With G0W0@ωB97X-D3(BJ)//ωB97X-D3(BJ), we obtain for gaseous cyclohexanone (remark: not checked against measurements) a binding energy of occupied level 15 (counted from the highest, with levels of like energy grouped) of 20.8 eV, a binding energy of occupied level 16 (counted from the highest, with levels of like energy grouped) of 23.4 eV, a binding energy of occupied level 17 (counted from the highest, with levels of like energy grouped) of 24.3 eV, a binding energy of occupied level 18 (counted from the highest, with levels of like energy grouped) of 26.4 eV and a binding energy of occupied level 19 (counted from the highest, with levels of like energy grouped) of 31.8 eV.